[MACE-MPA-0 (machine-learned potential)] K2PdO2 (space group Cmc21): B_0 = 41 GPa
[PBEsol] PtNi2Si4 (space group R-3m): density of states within about 0.2 eV of the Fermi energy = 0.268 states/eV per atom, G_VRH = 70.08 GPa, Young's modulus (Voigt–Reuss–Hill average) = 186.1 GPa, C11 = 257.1 GPa, C12 = 175.8 GPa, C13 = 92.77 GPa
[LDA] Li5Si (space group P-62m): calculated bandgap = 0.00 eV
[MN12-SX] MgMoSe4 (space group P2/c): calculated bandgap = 0.00 eV
[r2SCAN] Co3Pd5 (space group P2/m) (remark: not the ground state): density of states within about 0.4 eV of the Fermi energy = 0.931 states/eV per atom, maximum local spin moment = 2.298 μ_B
[B1WC] PbSnTe2 (space group P-1), C2/m order: calculated bandgap = 0.80 eV
[rev-vdW-DF2] CrAsS4, 2D form: maximum local spin moment = 2.053 μ_B
[PBEsol] InCuGa2O4 (space group P-6m2): E_f = -1.47 eV per atom
[r2SCAN] yttrium arsenate (YAsO4) (space group P2_1/c): transverse sound velocity v_t of the polycrystalline aggregate = 4.155 km s⁻¹, Debye temperature Θ_D from the average sound velocity = 618.8 K
[PBEsol] pyrochlore lanthanum zirconate, +1.2% biaxial strain in the (111) plane: energy relative to the unstrained structure = 3.914 meV atom⁻¹, average in-plane stress (tensile positive) = 3.646 GPa
[BEEF-vdW] KGaSiS4 (space group I-4): average volume per atom = 25.9 Å3/atom
[r2SCAN] Ti4Co2AgIn4 (space group P2/m): E_f = -0.26 eV per atom